- YRh3Cu2 (P6/mmm, No. 191): r2SCAN Fermi-level density of states 0.86 per eV per atom
- Sc4RhIr2Ga (R-3m, No. 166): r2SCAN Fermi-level density of states 0.37 per eV per atom
- LaIrB (Cmce, No. 64): r2SCAN Fermi-level density of states 0.45 per eV per atom
- Ca4NiCu (C2/c): r2SCAN Fermi-level density of states 0.57 per eV per atom